1. trigonal Mg6Pd2Cu [P-3m1], (11-20) face, 4.6 Å thick film: DFT (PBEsol) density of states N(E) averaged over approximately EF ± 0.2 eV 0.522 states/eV per atom
2. monoclinic Ca2Rh2Sb [C2/c]: hybrid DFT (HSE06) density of states N(E) averaged over approximately EF ± 0.2 eV 0.196 states/eV per atom
3. orthorhombic CoNiB [Fdd2], (010) face, 9.2 Å thick film: DFT (LDA) density of states N(E) averaged over approximately EF ± 0.2 eV 1.009 states/eV per atom
4. tetragonal NbRh [P4/mmm], (101) face, 11.4 Å thick film: DFT (LDA) (remark: doubtful: the cells may differ in a second way, such as a distortion that only some of them made, so their differences needn't come from the stated change) density of states N(E) averaged over approximately EF ± 0.2 eV 0.722 states/eV per atom
5. orthorhombic Ta5Sn [Cmmm], (010) face, 13.7 Å thick film: hybrid DFT (HSE06) density of states N(E) averaged over approximately EF ± 0.2 eV 0.620 states/eV per atom
6. orthorhombic Au5Ag2Al [Pbam], (100) face, 11.2 Å thick film: MGGAC (remark: doubtful) density of states N(E) averaged over approximately EF ± 0.2 eV 0.254 states/eV per atom
7. GeTiTe3 [R-3], sheet, 1 layer: rMS-RPBEl density of states N(E) averaged over approximately EF ± 0.2 eV 0.634 states/eV per atom, max. atomic spin moment ms 0.539 μB
8. rhombohedral Fe2Co2Ni [R3m], (11-20) face, 7.4 Å thick film: hybrid DFT (HSE06) density of states N(E) averaged over approximately EF ± 0.2 eV 0.224 states/eV per atom, DOS spin polarization near EF 9.10 %, max. atomic spin moment ms 3.379 μB
9. rhombohedral Ti3W4 [R-3m], (0001) face, 19.0 Å thick film: hybrid DFT (HSE06) density of states N(E) averaged over approximately EF ± 0.2 eV 0.460 states/eV per atom
10. hexagonal ordered YTe0.5Se0.5 [P63/mmc], (11-20) face, 4.1 Å thick film: DFT (r2SCAN) density of states N(E) averaged over approximately EF ± 0.2 eV 0.704 states/eV per atom
11. Fe3Ga, (10-10) film, ~13 Å thick, outermost Fe replaced by Co: DFT (PBEsol) density of states N(E) averaged over approximately EF ± 0.2 eV 0.776 states/eV per atom, DOS spin polarization near EF -16.43 %, max. atomic spin moment ms 2.309 μB
12. monoclinic Nb4Ru [C2/m]: rMS-RPBEl density of states N(E) averaged over approximately EF ± 0.2 eV 0.742 states/eV per atom
13. monoclinic FeCoSb4 [P2/m]: DFT (LDA) density of states N(E) averaged over approximately EF ± 0.2 eV 0.562 states/eV per atom, DOS spin polarization near EF -2.95 %, max. atomic spin moment ms 0.542 μB
14. Fe2Pt2PdNi2 [C2/m], (100) surface, 8.1 Å film: rMS-RPBEl density of states N(E) averaged over approximately EF ± 0.2 eV 0.763 states/eV per atom, DOS spin polarization near EF -56.51 %, max. atomic spin moment ms 3.208 μB
15. hexagonal ZrAuIn [P63mc], (11-20) face, 4.6 Å thick film: TM density of states N(E) averaged over approximately EF ± 0.2 eV 1.085 states/eV per atom
16. CeTeCl, (001) film, ~8 Å thick, outermost Te replaced by S: TASK density of states N(E) averaged over approximately EF ± 0.2 eV 1.821 states/eV per atom, DOS spin polarization near EF 100 %, max. atomic spin moment ms 1.043 μB
17. tetragonal ordered Hf0.5Ti1.5Mn [P4/mmm], (101) face, 8.6 Å thick film: rMS-RPBEl (remark: doubtful) density of states N(E) averaged over approximately EF ± 0.2 eV 0.836 states/eV per atom, DOS spin polarization near EF -16.67 %, max. atomic spin moment ms 3.937 μB
18. LaRhNiAl2 [P4/nmm], (100) surface, 4.3 Å film: r2SCAN+rVV10 density of states N(E) averaged over approximately EF ± 0.2 eV 0.548 states/eV per atom
19. tetragonal TiPd2 [I4/mmm], (001) face, 12.9 Å thick film: hybrid DFT (HSE06) density of states N(E) averaged over approximately EF ± 0.2 eV 0.629 states/eV per atom
20. rhombohedral ZnInF6 [R-3], (11-20) face, 5.3 Å thick film: DFT (r2SCAN) density of states N(E) averaged over approximately EF ± 0.2 eV 1.031 states/eV per atom
21. tetragonal Ta8Ag [I4/mmm], (110) face, 13.6 Å thick film: DFT (PBEsol) density of states N(E) averaged over approximately EF ± 0.2 eV 1.058 states/eV per atom
22. tetragonal Sc3Ir2Zn [P4/mmm], (101) face, 12.1 Å thick film: v2-sregTM density of states N(E) averaged over approximately EF ± 0.2 eV 0.626 states/eV per atom
23. tetragonal Zr4RuRh [P4/mmm], (101) face, 9.4 Å thick film: DFT (r2SCAN) density of states N(E) averaged over approximately EF ± 0.2 eV 0.798 states/eV per atom
24. orthorhombic Ru4Ni [Immm], (010) face, 7.4 Å thick film: DFT (LDA) density of states N(E) averaged over approximately EF ± 0.2 eV 1.403 states/eV per atom